r2SCAN+rVV10 predicts that the band of the O-H stretch of hydrogen-bonded OH bonded to Si (the 2nd highest in wavenumber of 3 such; one mode per cell) at the reacting site before the step O-H* + HfCl4 → O-HfCl3* + HCl on amorphous SiO2 surface model (OH coverage = 4.1 nm⁻²) (1.5 nm² per periodic cell) (remark: such values missed their lab check in r2SCAN+rVV10; one small patch, and a learned potential made the glass) has a harmonic frequency ω of 3607 1/cm and a harmonic frequency with H replaced by D of 2625 1/cm.